Computed values

With DFT-LDA, we obtain for the (11-20) surface of MnZnSe2 (P3m1) (8.1 Å film) an electron affinity χ of 4.44 eV.

Calculations on phosphorus incorporated on the selenium sublattice (PSe) in hexagonal ordered In0.5Ga0.5S0.5Se0.5 (P-6m2) (site fraction 1/8) with HSE06 hybrid DFT yield a theoretical largest energy gap near the Fermi level of 0.733 eV and a theoretical energy of the lowest unoccupied state relative to the highest occupied state of 0.000 eV.

Calculations on arsenic incorporated on the selenium sublattice (AsSe) (site 1 of 4) in trigonal ordered Cd0.75Zn0.25Se (P3m1) (dopant: As, 25%) with HSE06 hybrid DFT (remark: doubtful) yield a net μ_spin per cell of 0.000 Bohr magnetons and a highest spin magnetic moment among all atomic sites of 0.000 Bohr magnetons.

With LDA+U, we obtain for the (111) surface of Cu2O (Pn-3m) (9.8 Å film) (remark: doubtful: it includes the strain energy of another functional's geometry) a surface energy γ of 1.17 J m-2.